Simulation summary

[r2SCAN+U] Cs6MnHfO6 [P21]: density = 5.34 g/cm3, decomposition energy ΔEd (compound minus competing phases) = 37 meV atom⁻¹
[r2SCAN] orthorhombic TiCo₆Ga₅ [Cmmm, No. 65]: density = 8.74 g/cm3, decomposition energy ΔEd (compound minus competing phases) = 5 meV atom⁻¹, atomization energy per atom = 4.23 eV per atom, N(EF) = 0.28 per eV per atom
[PBEsol] ThSn6Ru4Te6 [R-3]: density = 8.67 g/cm3, decomposition energy ΔEd (compound minus competing phases) = 61 meV atom⁻¹
[r2SCAN+rVV10] Li3Ti8Co3Ni6Sn8 [R3m]: density = 7.33 g/cm3, decomposition energy ΔEd (compound minus competing phases) = 52 meV atom⁻¹, atomization energy per atom = 4.64 eV per atom